Computed values

r2SCAN gives V2N [Pbcn, orthorhombic] an interband ε2 (3 eV) of 19 and an interband ε2 (5 eV) of 7.1.
r2SCAN gives Ca3La2Ir2 [C2/m] an interband ε2 (0.5 eV) of 55, an interband ε2 (0.75 eV) of 38, an interband ε2 (1 eV) of 31, an interband ε2 (1.25 eV) of 25, an interband ε2 (1.5 eV) of 20 and an interband ε2 (2 eV) of 12.